DFT results

| Crystal | Symmetry | Case | Theory | Result |
|---|---|---|---|---|
| tellurium-I (0001) | - | thickness t = 7.9 Å | PET-MAD-S 1.6 (machine-learned potential) | surface energy 0.52 J/m² |
| Ca3MgO4 | Pm-3m | - | MACE-MPA-0 (machine-learned potential) | volume 13.2 Å³ per atom |
| intermetallic AuCu₂Sn (001) | Cmcm | thickness t = 4.4 Å | PBE+D3(BJ) | work function 4.26 eV |
| tantalum disilicide | - | (0001)-cut slab, ≈11 Å thick, Ta → Mo substitution at the outermost Ta sites | DFT (PBEsol) | work function 4.50 eV |